DFT results

1. the reaction IrCl(CO)3* → Ir(CO)3* + Cl* on Al/Ir-terminated IrAl(110) precovered with 3.9 C2H5 per nm², 1.02 nm² cell: rev-vdW-DF2 (remark: the saddle has no imaginary mode on a rigid slab) Ir-Cl bond length in the transition state (breaking bond) 3.82 Å, transition-state net Bader charge of the adsorbate -1.35 e, ZPE(TS) − ZPE(reactant state) -0.01 eV